Computed values

compound & symmetry & system & method & remark & substitution energy E$_{sub}$ [eV] \\
\hline
molybdenum phosphide (MoP) & P3m1 & substitutional Cu impurity at the Mo site (Cu$_{Mo}$), 1 in 18 & hybrid DFT (HSE06) & doubtful & 2.54 \\
Ti$_3$InAl$_2$ & P4/mmm & substitutional Mo impurity at the Ti site (Mo$_{Ti}$) (next to 8 Al and 4 Ti), 1 in 12 & hybrid DFT (HSE06) & - & 0.45 \\
Ti$_{10}$Al$_3$Sb$_3$ & P$\bar{6}$2m & substitutional Cd impurity at the Sb site (Cd$_{Sb}$), 1 in 6 & PET-MAD-S 1.6 (machine-learned potential) & - & 2.25 \\
Mg$_2$YPt$_9$ & P4/mmm & substitutional Ag impurity at the Mg site (Ag$_{Mg}$), 1 in 4 & hybrid DFT (HSE06) & doubtful: it includes the strain energy of another functional's geometry & 2.92 \\
La$_2$TaNbO$_8$ & C2 & substitutional As impurity at the O site (As$_{O}$) (site 1 of 4), 1 in 16 & SCAN & doubtful: it includes the strain energy of another functional's geometry & 7.56 \\
LaCu3Ge2 & P63/mmc & Si substituting for Ge, 1 in 12 & PET-OMat-S (machine-learned potential) & - & -0.03 \\
Nb$_3$Si$_2$ & P4/mbm & substitutional Sc impurity at the Nb site (Sc$_{Nb}$) (6-fold site), 1 in 18 & DFT-PBEsol & - & -0.46 \\
W$_3$MoS$_5$Te$_3$ & P3m1 & substitutional Nb impurity at the W site (Nb$_{W}$) (site 1 of 3), 1 in 9 & r2SCAN-L & doubtful: it includes the strain energy of another functional's geometry & -1.09 \\
CaPtSiGe$_2$ & I4mm & substitutional Cd impurity at the Ca site (Cd$_{Ca}$), 1 in 5 & DFT-PBEsol & - & 3.14 \\
NaO$_2$Cl & C2/c & substitutional Se impurity at the Cl site (Se$_{Cl}$), 1 in 6 & SevenNet-l3i5 (machine-learned potential) & - & -1.65 \\
Co2AlSi2 & P-3m1 & Li substituting for Co, 1 in 12 & DFT-PBEsol & - & 1.57 \\
Ca$_6$S$_5$ & C2/m & substitutional Sb impurity at the S site (Sb$_{S}$) (site 3 of 3), 1 in 15 & MACE-MPA-0 (machine-learned potential) & - & 2.50 \\